Computed values

1. hydroxylated m-HfO₂(-111) slab with 2.3 singly coordinated and 2.3 bridge-bonded OH groups per nm² of surface, C atom (in C6H18HfN3O3; bonded to 3 H and N; one of 5 alike) of the adsorbed product of the step O-Hf(NMe2)3* + O3 → O-Hf(NMe2)2(NMeCH2-OOOH)* (earlier: Hf(NMe2)4 binds at O-H and loses NMe2 as HNMe2), surface concentration Γ = 0.76 nm⁻²: PBEsol ΔSCF on r²SCAN+rVV10 geometries (remark: not checked against measurements; the product may have lower forms) ΔEB(C 1s) vs. C bonded to 3 H and 1 N in Hf(NMe2)4(g) -0.81 eV